crystal, symmetry, case, functional, remark, result
zinc-blende InP, F-43m, "Sn on In's site next to a vacancy of In, charge -2, atom: Sn with 4 P at 2.49 to 2.55 Å, part of the defect", r²SCAN, -, Bader charge of Sn (ground state) 0.97 e
Sn on Ru's site in amorphous Ru70Ta30, -, mean over sites, r²SCAN, a learned potential made the glass, Bader charge of Sn 0.23 e; Bader volume of Sn 16.5 Å³; magnetic moment of Sn 0 μB; distance from Sn to its nearest atom 2.62 Å